Calculated properties

low-density amorphous structure of InGaZnO4 at 5.24 grams per cubic centimetre, H atom (neighbours Ga at 1.61 Å (which has 4 O), Ga at 1.79 Å (4 O); nearest O at 2.26 and 2.41 Å) at interstitial H (charge -1; as H on metal; nearest metals Ga at 1.6 Å, Ga at 1.8 Å, Ga at 2.6 Å, Zn at 2.7 Å and Zn at 3.4 Å) | LAK on r2SCAN geometries (remark: such values missed their lab check, which had only other elements; a learned potential made the glass; usually not the lowest form at this charge) | C_Q(²H): 0.064 MHz | electric-field-gradient (EFG) asymmetry η: 0.63